{"compound": "SnSi2Ge3", "space_group": "P3m1", "system": "(11-20) surface, 4.1 Å film, hydrogen-capped", "method": "DFT (PBE)", "calculated smallest direct gap [eV]": 1.987}
{"compound": "tungsten titanium oxide (WTiO₄)", "space_group": "P2₁/c", "system": "(001) facet, 9.8-Å-thick slab", "method": "DFT (PBE)", "calculated smallest direct gap [eV]": 0.517}
{"compound": "scandium thallium sulfide (ScTlS₂)", "space_group": "P6₃/mmc", "system": "(112̄0) facet, 9.3-Å-thick slab", "method": "HSE06 hybrid DFT", "calculated smallest direct gap [eV]": 2.260}
{"compound": "Mg₂SnSiN₄", "space_group": "I4̄", "system": "(100) facet, 4.7-Å-thick slab", "method": "HSE06@PBE", "calculated smallest direct gap [eV]": 1.728}
{"compound": "brucite (MgH₂O₂)", "method": "PBE+D3(BJ)", "calculated smallest direct gap [eV]": 4.535}
{"compound": "Ge₂Si₃", "space_group": "C2/m", "system": "(001) facet, 5.3 Å slab, dangling bonds saturated with H", "method": "DFT (PBEsol)", "calculated smallest direct gap [eV]": 2.192}
{"compound": "yttrium scandium indium nitride (Y₂ScInN₄)", "space_group": "I4̄m2", "system": "(100) facet, 12.0-Å-thick slab", "method": "PBE0+D3(BJ)", "calculated smallest direct gap [eV]": 2.799}
{"compound": "4H-silicon carbide", "space_group": "P6₃mc", "system": "(101̄0) facet, 8.0 Å slab, dangling bonds saturated with H", "lab value": "bulk SiC (cubic, F-43m): smallest direct gap = 6.0 eV (300 K)", "method": "DFT (PBE)", "calculated smallest direct gap [eV]": 2.750}